First-principles data

Q: What does HSE12s give for rhombohedral Ge₄SSeTe₂ (R3m)?
A: The calculated minimum direct energy gap is 0.919 eV and the hole eff. mass (directional harmonic avg.) is 0.314 m₀.

Task: estimate the evGW0@r2SCAN result for tetragonal Be₂SnSiAs₄ (I4̄).
Answer: calculated minimum direct energy gap 1.649 eV

Q: What does HLE17 give for MgPbSSe (R3m)?
A: The calculated minimum direct energy gap is 1.988 eV.

Task: estimate the DD-r2SCANH result for monoclinic Cs₄AuCuAs₂ (C2/m) (pressurized to 4 GPa).
Answer: calculated minimum direct energy gap 1.774 eV